{"compound": "amorphous Si3N4 with 4.3 NH2 and 4.3 NH per nm²", "system": "surface N atom (bonded to H and Si, and to C of the adsorbate; 0.5 Å below the adsorbate-free surface's top heavy atom) beside reacted 3-hexyne (inserted into a surface Si-N bond), coverage 0.86 per nm²", "method": "PBEsol ΔSCF on r2SCAN+rVV10 geometries", "remark": "its lab check passed, but had no case like this; one small patch, and a learned potential made the glass; the surface is metastable, as it has a lower form; other products may be lower", "N 1s XPS binding energy referred to the vacuum level of the surface before adsorption and calibrated to a single measured peak [eV]": 402.20, "N 1s binding energy shift relative to the substrate peak [eV]": 1.04}
{"compound": "amorphous SiO2 with 4.1 OH per nm²", "system": "N atom (in C10H31N5Ta; bonded to 2 C and Ta; one of 4 alike) of reacted Ta(NMe2)5 (turned into C10H31N5Ta (with H from the slab, on O)), coverage 0.69 per nm²", "method": "HSE06 ΔSCF on r2SCAN+rVV10 geometries", "remark": "its lab check passed, but had no case like this; one small patch, and a learned potential made the glass; the surface is metastable, as it has a lower form; other products may be lower", "N 1s XPS binding energy referred to the vacuum level of the surface before adsorption and calibrated to a single measured peak [eV]": 402.78}